When Ga4AlP5 [Imm2] is calculated with PBEsol, the formation energy is -0.44 eV/atom.

We ran PET-OMat-S (machine-learned potential) on Sc$_3$TiRh$_2$ [P4mm, #99] and found that its formation energy is -0.57 eV/atom.

We ran r2SCAN on La$_2$PdIrAl$_4$ [Amm2, #38] and found that its formation energy is -0.83 eV/atom.

When TiNbAl$_4$ [Amm2, #38] is calculated with r2SCAN+SOC, the formation energy is -0.45 eV/atom.